DFT results

| Crystal | Space group | Case | Theory | Remark | Result |
|---|---|---|---|---|---|
| Sn2Ga2Te5 | P-3m1 | - | DFT (LDA) | doubtful | density of states at the Fermi level 0.521 states/eV per atom |
| Al4C2Ge | R3m | under 9 GPa pressure | DFT (LDA) | doubtful: the k-mesh, or the interpolation on it, may be too coarse | density of states at the Fermi level 0.365 states/eV per atom |
| BaCaTiNbO6 | P4mm | at 15 GPa | DFT-PBE | - | density of states at the Fermi level 0.193 states/eV per atom |
| SrCaCd4Sb4 | P-3m1 | +0.5% biaxial strain in the (0001) plane | WC | - | density of states at the Fermi level 0.017 states/eV per atom |
| Ba2AsVO6 | Pm | in the unit cell of Ba2SbVO6 | DFT-PBEsol | - | density of states at the Fermi level 0.202 states/eV per atom; spin polarisation near the Fermi level 74.58 % |
| Cs2ZrF4Br2 | P4/mmm | - | DFT-r2SCAN | - | density of states at the Fermi level 0.418 states/eV per atom |
| Ag5As | R32 | - | DFT-PBEsol | - | density of states at the Fermi level 0.258 states/eV per atom |
| WSO6 | - | 2D sheet | DFT-PBEsol | - | density of states at the Fermi level 0.158 states/eV per atom |
| Zn4SeSTe2 | P2/m | - | DFT-PBEsol | doubtful | density of states at the Fermi level 0.230 states/eV per atom |
| CaAu5 | F-43m | - | DFT-PBEsol | doubtful: the k-mesh, or the interpolation on it, may be too coarse | density of states at the Fermi level 0.307 states/eV per atom |
| BaSrNb2O6 | P4/mmm | -0.75% biaxial strain in the (001) plane | DFT-PBE | - | density of states at the Fermi level 0.253 states/eV per atom |
| Zn2SbI | P-6m2 | - | r2SCAN+SOC | - | density of states at the Fermi level 0.279 states/eV per atom; mean Fermi velocity 6.746 10⁵ m/s |
| CrFeZnTl | P4mm | - | PBE+rVV10L | not the ground state | density of states at the Fermi level 0.555 states/eV per atom; mean Fermi velocity 2.598 10⁵ m/s; spin polarisation near the Fermi level 12.64 %; largest spin moment on one atom 3.105 μB |
| Co2ZrTi2 | I4/mmm | - | DFT-PBEsol | - | density of states at the Fermi level 1.379 states/eV per atom |
| Ti3Mo3SiGe2 | P-62m | - | DFT-PBE | - | density of states at the Fermi level 0.869 states/eV per atom |
| CuZnSn2O6 | R3 | - | PBE+D3 | - | density of states at the Fermi level 0.464 states/eV per atom; spin polarisation near the Fermi level -99.46 %; largest spin moment on one atom 0.647 μB |